At the DFT-r2SCAN level, WNa3O4F (Pnma, orthorhombic) shows a rms displacement at 298 K (O, a) of 0.157 Å, a rms displacement at 298 K (O, b) of 0.151 Å, a rms displacement at 298 K (O, c) of 0.131 Å, a rms displacement at 298 K (F, a) of 0.104 Å, a rms displacement at 298 K (F, b) of 0.122 Å and a rms displacement at 298 K (F, c) of 0.121 Å.
At the DFT-r2SCAN level, Ba3Te4O11 (P-1, triclinic) shows a rms displacement at 298 K (Ba, a) of 0.115 Å, a rms displacement at 298 K (Ba, b) of 0.113 Å, a rms displacement at 298 K (Ba, c) of 0.112 Å, a rms displacement at 298 K (Te, a) of 0.116 Å, a rms displacement at 298 K (Te, b) of 0.106 Å and a rms displacement at 298 K (Te, c) of 0.106 Å.
At the DFT-r2SCAN level, AlZnAsS (R3m, rhombohedral) shows a rms displacement at 298 K (S, c) of 0.084 Å and a rms displacement at 298 K (S, perpendicular to c) of 0.092 Å.
According to r2SCAN+U, inverse spinel nickel gallate (Imma, orthorhombic) has a rms displacement at 298 K (Ni, a) of 0.060 Å, a rms displacement at 298 K (Ni, b) of 0.061 Å, a rms displacement at 298 K (Ni, c) of 0.060 Å, a rms displacement at 298 K (Ga, a) of 0.062 Å, a rms displacement at 298 K (Ga, b) of 0.057 Å and a rms displacement at 298 K (Ga, c) of 0.058 Å.
According to DFT-r2SCAN, Sn3GaHf5 (P63/mcm, hexagonal) has a rms displacement at 298 K (Hf, c) of 0.071 Å, a rms displacement at 298 K (Hf, perpendicular to c) of 0.073 Å, a rms displacement at 298 K (Ga, c) of 0.080 Å, a rms displacement at 298 K (Ga, perpendicular to c) of 0.072 Å, a rms displacement at 298 K (Sn, c) of 0.078 Å and a rms displacement at 298 K (Sn, perpendicular to c) of 0.070 Å.
At the DFT-r2SCAN level, RuBiTe (P21/c, monoclinic) shows a rms displacement at 298 K (Bi, a) of 0.070 Å, a rms displacement at 298 K (Bi, b) of 0.068 Å, a rms displacement at 298 K (Bi, c) of 0.071 Å, a rms displacement at 298 K (Ru, a) of 0.061 Å, a rms displacement at 298 K (Ru, b) of 0.059 Å and a rms displacement at 298 K (Ru, c) of 0.060 Å.
According to DFT-r2SCAN, SrLaMgRuO6 (Pc) has a rms displacement at 298 K (Mg, a) of 0.068 Å, a rms displacement at 298 K (Mg, b) of 0.068 Å, a rms displacement at 298 K (Mg, c) of 0.069 Å, a rms displacement at 298 K (Ru, a) of 0.054 Å, a rms displacement at 298 K (Ru, b) of 0.055 Å and a rms displacement at 298 K (Ru, c) of 0.055 Å.
According to r2SCAN+rVV10, CdMgSe2 (I-42d, tetragonal) has a rms displacement at 298 K (Mg, c) of 0.126 Å, a rms displacement at 298 K (Mg, perpendicular to c) of 0.128 Å, a rms displacement at 298 K (Cd, c) of 0.138 Å, a rms displacement at 298 K (Cd, perpendicular to c) of 0.138 Å, a rms displacement at 298 K (Se, c) of 0.119 Å and a rms displacement at 298 K (Se, perpendicular to c) of 0.120 Å.
At the DFT-r2SCAN level, RbNd2CuS4 (Cmcm) shows a rms displacement at 298 K (Rb, a) of 0.117 Å, a rms displacement at 298 K (Rb, b) of 0.115 Å, a rms displacement at 298 K (Rb, c) of 0.149 Å, a rms displacement at 298 K (Nd, a) of 0.083 Å, a rms displacement at 298 K (Nd, b) of 0.091 Å and a rms displacement at 298 K (Nd, c) of 0.090 Å.
According to r2SCAN+rVV10, H6O2ZrF6 (C2/c, monoclinic) has a rms displacement at 298 K (H, a) of 0.172 Å, a rms displacement at 298 K (H, b) of 0.153 Å, a rms displacement at 298 K (H, c) of 0.191 Å, a rms displacement at 298 K (F, a) of 0.142 Å, a rms displacement at 298 K (F, b) of 0.109 Å and a rms displacement at 298 K (F, c) of 0.150 Å.
According to r2SCAN+U, Mn4Ca5O9 (Cm, monoclinic) has a rms displacement at 298 K (O, a) of 0.080 Å, a rms displacement at 298 K (O, b) of 0.081 Å and a rms displacement at 298 K (O, c) of 0.079 Å.
According to DFT-r2SCAN, wurtzite zinc sulphide has a rms displacement at 298 K (Zn, c) of 0.102 Å, a rms displacement at 298 K (Zn, perpendicular to c) of 0.102 Å, a rms displacement at 298 K (S, c) of 0.088 Å and a rms displacement at 298 K (S, perpendicular to c) of 0.090 Å.
At the DFT-r2SCAN level, PdCuO2 (Pmna, orthorhombic) shows a rms displacement at 298 K (O, a) of 0.068 Å, a rms displacement at 298 K (O, b) of 0.084 Å and a rms displacement at 298 K (O, c) of 0.084 Å.
At the r2SCAN+U level, Ta3WP6O24 (R3, rhombohedral) shows a rms displacement at 298 K (Ta, c) of 0.065 Å, a rms displacement at 298 K (Ta, perpendicular to c) of 0.062 Å, a rms displacement at 298 K (W, c) of 0.071 Å, a rms displacement at 298 K (W, perpendicular to c) of 0.066 Å, a rms displacement at 298 K (P, c) of 0.076 Å and a rms displacement at 298 K (P, perpendicular to c) of 0.070 Å.
At the r2SCAN+rVV10 level, Mg2P2Se6 (R-3, rhombohedral) shows a rms displacement at 298 K (Mg, c) of 0.162 Å, a rms displacement at 298 K (Mg, perpendicular to c) of 0.108 Å, a rms displacement at 298 K (P, c) of 0.126 Å, a rms displacement at 298 K (P, perpendicular to c) of 0.088 Å, a rms displacement at 298 K (Se, c) of 0.136 Å and a rms displacement at 298 K (Se, perpendicular to c) of 0.104 Å.
At the DFT-r2SCAN level, CuSbO3F (P-1) shows a rms displacement at 298 K (Cu, a) of 0.100 Å, a rms displacement at 298 K (Cu, b) of 0.087 Å, a rms displacement at 298 K (Cu, c) of 0.069 Å, a rms displacement at 298 K (Sb, a) of 0.067 Å, a rms displacement at 298 K (Sb, b) of 0.073 Å and a rms displacement at 298 K (Sb, c) of 0.061 Å.
At the DFT-r2SCAN level, silver(I) carbonate (P21/m, monoclinic) shows a rms displacement at 298 K (O, a) of 0.161 Å, a rms displacement at 298 K (O, b) of 0.109 Å and a rms displacement at 298 K (O, c) of 0.132 Å.
According to r2SCAN+U, olivine-type lithium iron arsenate has a rms displacement at 298 K (As, a) of 0.072 Å, a rms displacement at 298 K (As, b) of 0.074 Å, a rms displacement at 298 K (As, c) of 0.066 Å, a rms displacement at 298 K (O, a) of 0.100 Å, a rms displacement at 298 K (O, b) of 0.098 Å and a rms displacement at 298 K (O, c) of 0.085 Å.
According to DFT-r2SCAN, niobyl phosphate (P4/n, tetragonal) has a rms displacement at 298 K (Nb, c) of 0.060 Å, a rms displacement at 298 K (Nb, perpendicular to c) of 0.059 Å, a rms displacement at 298 K (P, c) of 0.074 Å, a rms displacement at 298 K (P, perpendicular to c) of 0.060 Å, a rms displacement at 298 K (O, c) of 0.092 Å and a rms displacement at 298 K (O, perpendicular to c) of 0.094 Å.
According to DFT-r2SCAN, Be2Gd2GeO7 (P-421m, tetragonal) has a rms displacement at 298 K (Gd, c) of 0.067 Å, a rms displacement at 298 K (Gd, perpendicular to c) of 0.063 Å, a rms displacement at 298 K (Be, c) of 0.068 Å, a rms displacement at 298 K (Be, perpendicular to c) of 0.073 Å, a rms displacement at 298 K (Ge, c) of 0.058 Å and a rms displacement at 298 K (Ge, perpendicular to c) of 0.056 Å.
At the r2SCAN+rVV10 level, ilmenite-type TlSbO3 (R-3, rhombohedral) shows a rms displacement at 298 K (Tl, c) of 0.132 Å, a rms displacement at 298 K (Tl, perpendicular to c) of 0.128 Å, a rms displacement at 298 K (Sb, c) of 0.131 Å, a rms displacement at 298 K (Sb, perpendicular to c) of 0.068 Å, a rms displacement at 298 K (O, c) of 0.141 Å and a rms displacement at 298 K (O, perpendicular to c) of 0.094 Å.
At the r2SCAN+U level, VNaRb2OF5 (I4mm, tetragonal) shows a rms displacement at 298 K (Rb, c) of 0.116 Å, a rms displacement at 298 K (Rb, perpendicular to c) of 0.115 Å, a rms displacement at 298 K (Na, c) of 0.106 Å, a rms displacement at 298 K (Na, perpendicular to c) of 0.104 Å, a rms displacement at 298 K (V, c) of 0.084 Å and a rms displacement at 298 K (V, perpendicular to c) of 0.082 Å.
According to DFT-r2SCAN, CaP2S6 (C2/c, monoclinic) has a rms displacement at 298 K (Ca, a) of 0.189 Å, a rms displacement at 298 K (Ca, b) of 0.142 Å, a rms displacement at 298 K (Ca, c) of 0.174 Å, a rms displacement at 298 K (P, a) of 0.108 Å, a rms displacement at 298 K (P, b) of 0.133 Å and a rms displacement at 298 K (P, c) of 0.113 Å.
According to DFT-r2SCAN, MgCsH3 (R-3m, rhombohedral) has a rms displacement at 298 K (Cs, c) of 0.140 Å, a rms displacement at 298 K (Cs, perpendicular to c) of 0.122 Å, a rms displacement at 298 K (Mg, c) of 0.097 Å, a rms displacement at 298 K (Mg, perpendicular to c) of 0.116 Å, a rms displacement at 298 K (H, c) of 0.164 Å and a rms displacement at 298 K (H, perpendicular to c) of 0.171 Å.